Calculated properties

According to ωB97X-D3(BJ), the pre-reaction complex of the gas-phase ligand exchange SiH₂ClCH₃ + Al(CH₃)₃ → SiH₂(CH₃)₂ + Al(CH₃)₂Cl (multiplicity = 1) has a Si–Cl distance (bond broken in the reaction) of 2.10 Å, a Si–Cl Mayer BO (bond cleaved in the reaction) of 0.97, an Al–C distance (bond broken in the reaction) of 1.97 Å, an Al–C Mayer BO (bond cleaved in the reaction) of 1.03, a Si–C distance (bond formed in the reaction) of 3.66 Å and a Mayer bond order of the Si–C bond formed in the reaction of 0.00.
At the ωB97X-D3(BJ) level, the SiCl₃OH + H₂O → SiCl₂(OH)₂ + HCl protolysis transition state in the gas phase (S = 0 pathway) shows a breaking silicon–chlorine bond distance of 2.57 Å, a MBO of the breaking Si–Cl bond of 0.52, a breaking hydrogen–oxygen bond distance of 1.04 Å, a MBO of the breaking H–O bond of 0.70, a bond-forming Si···O distance of 1.79 Å and a Mayer bond order of the incipient Si···O bond of 0.82.
At the ωB97X-D3(BJ) level, the transition state for gas-phase ligand exchange between YCl₃ and SiH₂I₂ to give YCl₂I and SiH₂ClI (S = 0 pathway) shows a bond-forming Si···Cl distance of 2.37 Å and a Mayer bond order of the incipient Si···Cl bond of 0.62.
According to ωB97X-D3(BJ), the transition state of the gas-phase ligand exchange SiHCl3 + Si(CH3)3(N(CH3)2) → SiHCl2N(CH3)2 + SiCl(CH3)3 (S = 0 pathway) has a breaking silicon–chlorine bond distance of 2.43 Å, a MBO of the breaking Si–Cl bond of 0.52, a breaking silicon–nitrogen bond distance of 2.09 Å, a MBO of the breaking Si–N bond of 0.58, a bond-forming Si···N distance of 1.83 Å and a Mayer bond order of the incipient Si···N bond of 0.85.
At the ωB97X-D3(BJ) level, the product complex for the gas-phase ligand-exchange reaction SiHCl(CH₃)₂ + Al(CH₃)₃ → SiH(CH₃)₃ + Al(CH₃)₂Cl (multiplicity = 1) shows a Si–Cl distance (bond broken in the reaction) of 3.63 Å, a Si–Cl Mayer BO (bond cleaved in the reaction) of 0.03, an Al–C distance (bond broken in the reaction) of 3.65 Å, an Al–C Mayer BO (bond cleaved in the reaction) of 0.00, a Si–C distance (bond formed in the reaction) of 1.86 Å and a Mayer bond order of the Si–C bond formed in the reaction of 1.16.
At the ωB97X-D3(BJ) level, the transition state of the gas-phase ligand exchange Co(tmeda)Cl2 + SiH2Cl2 → CoH(tmeda)Cl + SiHCl3 (quartet path; tmeda: tetramethylethylenediamine) shows a bond-forming Si···Cl distance of 2.18 Å and a Mayer bond order of the incipient Si···Cl bond of 0.88.
According to ωB97X-D3(BJ), the vapor-phase conversion of RuH₂Cl₂ and SiH₄ into RuH₃Cl and SiH₃Cl by exchange of ligands has a newly formed Si–Cl bond distance in product 2 of 2.05 Å, a Mayer bond order of the second product's new silicon–chlorine bond of 1.13 and a charge on the silicon centre in the second product by Hirshfeld partitioning of 0.34 e.
At the ωB97X-D3(BJ) level, the pre-reaction complex of the gas-phase ligand exchange RhCl₃ + SiH(CH₃)₃ → RhHCl₂ + SiCl(CH₃)₃ (multiplicity = 1) shows a Si–Cl distance (bond formed in the reaction) of 3.33 Å and a Mayer bond order of the Si–Cl bond formed in the reaction of 0.00.